S1 Se2 Te1 Zn4 in Pm by MACE-MPA-0 (machine-learned potential) => E_form -0.65 eV per atom
Ge2 Nb1 O8 Zr1 in I-4m2 by DFT-PBEsol => E_form -2.33 eV per atom